First-principles data

orthorhombic SrCaMg<sub>2</sub>Ag<sub>4</sub> (No. 25) by PBEsol => energy of formation -0.23 eV per atom
hexagonal YCuIn (No. 189) by r2SCAN+D3(BJ)-ATM => energy of formation -0.52 eV per atom
rhombohedral AuCrTe<sub>2</sub> (No. 166) by r2SCAN => energy of formation -0.27 eV per atom
hexagonal Sc<sub>2</sub>SbTe (No. 194) by r2SCAN => energy of formation -1.29 eV per atom
LaY3Hf3ZrO14 (R-3m) by PBEsol => energy of formation -3.66 eV per atom
rhombohedral BaMgZn<sub>2</sub> (No. 166) by HSE06 => energy of formation -0.14 eV per atom
tetragonal EuCu<sub>2</sub>Si<sub>2</sub> (No. 139) by PBEsol => energy of formation -0.56 eV per atom
monoclinic RbMn<sub>4</sub>CrS<sub>8</sub> (No. 8) by SevenNet-l3i5 (machine-learned potential) => energy of formation -0.71 eV per atom